W2MoS6, neutral Mo-on-S antisite (next to 2 Mo and 1 W) in a sheet, 27-atom cell by GGA-PBEsol (remark: doubtful) => electron affinity 4.9 eV